Simulation summary

Within HSE06 hybrid DFT, Be2ZnSeS2 [Cmc21, no. 36] is found to have a theoretical least direct gap of 4.52 eV.

Within r2SCAN meta-GGA, a (001)-oriented surface of Pt4KSi4 [I422, no. 97] is found to have a work function of 3.14 eV.

Within r2SCAN+rVV10, In2TlF7 [Cmmm, no. 65] is found to have a volume of 15.1 Å³/atom.

CsScTe4 [C2/m] was studied in r2SCAN+rVV10, where its bulk modulus equals 19 GPa.

Within r2SCAN meta-GGA, a (0001)-oriented surface of Ni4CaB [P6/mmm, no. 191] (non-spin-polarized) is found to have a surface energy of 1.91 J/m2.

HfZr3O [Pm-3m] was studied in r2SCAN meta-GGA, where its formation energy equals -1.18 eV/atom.

SnIn2HgP4 [P-42m, no. 111] was studied in DFT (PBEsol), where its net magnetic moment equals 0.00 μB/atom.

In the lab, Cu3SbS4 (I-42m) shows a band gap of 0.74 eV (famatinite, 298 K). Within HSE06 hybrid DFT, famatinite Cu3SbS4 is found to have a theoretical least direct gap of 0.43 eV and a theoretical band gap with spin-orbit coupling of 0.42 eV.

Within r2SCAN meta-GGA, MgLu2SiO6 [P21/c, no. 14] is found to have a volume of 10.1 Å³/atom.

Within r2SCAN meta-GGA, CdCO3 [Cmcm, no. 63] is found to have a net magnetic moment of 0.00 μB/atom.

NiFe3Zr2 [R-3m, no. 166] was studied in r2SCAN meta-GGA, where its largest atomic moment equals 2.47 μB, its magnetisation equals 0.00 T, its size of the spin polarisation at Fermi level equals 0.00 % and its lead of parallel spins over the best other order equals -57 meV per magnetic atom.

Zn9CuNi12RbSb2 [P4/nmm, no. 129] was studied in r2SCAN meta-GGA, where its elongation of the equilibrium shape equals 1, its flatness of the equilibrium shape equals 7.43, its share of the equilibrium shape on its main form of face equals 80 %, its mean surface energy of the equilibrium shape equals 0.40 J/m² and its formation energy of a 5 nm particle equals -0.127 eV per atom.

Within r2SCAN+rVV10, the (100) surface of Cs2SnI6 [Fm-3m] is found to have a surface energy of 0.23 J/m2.

A neutral N vacancy in NaCa14B5N15 [P4/m] (N-rich) was studied in r2SCAN meta-GGA, where its formation energy equals -1.08 eV.

A (110)-oriented surface of MgGeV2O8 [C2/m, no. 12] was studied in r2SCAN meta-GGA, where its ionization energy equals 7.00 eV.

Within r2SCAN meta-GGA, Au6W9Si16 [I4/mmm, no. 139] is found to have a density of 12.30 g/cm³, an energy above competing phases of 58 meV/atom, a cohesive energy of 5.57 eV/atom and a states at Fermi level of 0.24 per eV per atom.